trigonal MnCu3Ge2 (P-3m1) / r2SCAN+rVV10 / heat of formation 0.02 eV/atom
rhombohedral Ge2H2O3 (R-3) / r2SCAN+D4 / heat of formation -1.10 eV/atom
monoclinic IrSeBr (P2_1/m) / HSE06 / calculated bandgap energy 1.81 eV
MgCuP (Pnma) / DD-r2SCANH with spin-orbit coupling / DD-r²SCANH Eg(min. direct) − Eg(fundamental) 0.91 eV
trigonal Cs2AgCrI6 (P-3m1) / r2SCAN+rVV10 / net magnetic moment μ 0.00 μB/atom
orthorhombic Sr2Fe2O5 (Cmmm) / HSE06 / net magnetic moment μ 0.00 μB/atom
trigonal YCuZnP2 (P3m1) / HSE06 / calculated minimum direct band gap 1.38 eV
tetragonal Na2HgO2 (I4/mmm) / HSE06 / calculated minimum direct band gap 3.05 eV
YNiF7 (P21) / r²SCAN / net magnetic moment μ 0.00 μB/atom
NaGdO2 (R-3m) / GGA-PBE / mass density 5.98 g cm⁻³ / ΔE vs. competing phases 14 meV/atom / cohesive energy of the solid 5.46 eV/atom
hexagonal Hf3Nb2Ga3B (P6_3/mcm) / r²SCAN / mass density 10.41 g cm⁻³ / cohesive energy of the solid 5.80 eV/atom / density of states at the Fermi level 0.717 per eV per atom
cubic Ca2TiO4 (Fd-3m) / HSE06 / calculated bandgap energy 5.75 eV